{"formula": "orthorhombic GdNdRh2Cd2", "sg": "Pnma", "xc": "PBE+U", "lattice parameter along the a axis [angstrom]": 7.558, "cell length b [angstrom]": 4.079, "lattice parameter c [angstrom]": 17.22}
{"formula": "rhombohedral RbLaS2", "sg": "R-3m", "case": "+2.4% biaxial strain in the (10-10) plane, other dimensions held", "xc": "PET-OMAD-S (machine-learned potential)", "strain-induced change in total energy [meV per atom]": 8.415, "mean in-plane stress (negative in compression) [GPa]": 1.900}